LiSbTe2 [P-3m1] by PBEsol (remark: doubtful) => mean electronic dielectric constant ε∞ 22.86, long-wavelength index of refraction (isotropic average) 4.781